Computed values

Crystal	System	Theory	Remark	Result
Si(001)-(2×1), bare except at the reaction site	reaction BCl* → B* + Cl* (decomposition of an adsorbed fragment; the group's Cl moves to a surface Si atom that is bonded to its site) bridging neighbouring atoms of two dimers in one row (Si and Si), lateral cell area of 2.36 nm²	r²SCAN+rVV10	not checked against measurements; a state with two lone dangling bonds may have a lower, spin-polarized form; the surface rearranged as it relaxed	reaction energy 0.17 eV
amorphous SiO2 with 4.1 OH per nm²	reaction OH* + tBuCOOH → O2CtBu* + H2O (tBuCOOH = pivalic acid), 1.45 nm² cell	optB88-vdW//r²SCAN+rVV10	not checked against measurements; one patch of a glass that a learned potential made; the slab has a lower form	ΔE_rxn (separated reactants → adsorbed products) -0.58 eV; reaction energy including product desorption, relative to the separated reactants -0.25 eV; by-product desorption energy 0.33 eV